Calculated properties

P63/mmc La(0001) on R32 Ni3Se2(11-20) was studied in r2SCAN+rVV10, where its closest atomic contact across the interface equals 2.46 Å and its ΔΦ (La relative to Ni3Se2) equals -1.20 eV. Pnma Co2Si(100) on P2/c InTaO4(010) was studied in r2SCAN+rVV10, where its closest atomic contact across the interface equals 1.82 Å and its dipole-induced potential shift at the interface equals -0.317 eV. Within r2SCAN+rVV10, TaN(10-11) [P-62m] deposited on tetragonal HfO2(100) is found to have a closest atomic contact across the interface of 1.90 Å and a dipole-induced potential shift at the interface of 1.27 eV. P42/mnm IrO2(100) on P-1 CaGe2O5(100) was studied in r2SCAN+rVV10, where its closest atomic contact across the interface equals 1.86 Å and its dipole-induced potential shift at the interface equals 0.956 eV. Within r2SCAN+rVV10, hexagonal Mg(0001) deposited on hexagonal MoSe2(0001) is found to have a closest atomic contact across the interface of 2.79 Å and a dipole-induced potential shift at the interface of -0.626 eV. cubic Nb(110) deposited on trigonal HfS2(0001) was studied in r2SCAN+rVV10, where its closest atomic contact across the interface equals 2.39 Å and its dipole-induced potential shift at the interface equals -0.490 eV. Within r2SCAN+rVV10, orthorhombic CuSe2(101) deposited on tetragonal CuAlTe2(110) is found to have a closest atomic contact across the interface of 2.35 Å and a dipole-induced potential shift at the interface of 0.219 eV. hexagonal Ho(10-10) deposited on cubic Rb3AuO(100) was studied in r2SCAN+rVV10, where its closest atomic contact across the interface equals 2.08 Å and its dipole-induced potential shift at the interface equals 1.85 eV.